DFT results

formula, method, n-type doping limit below the conduction band minimum [eV], p-type doping limit above the VBM [eV]
stannite-type CuZn2InSe4, "the study of doping limits (r²SCAN, against HSE06's band edges)", 0.17, 0.30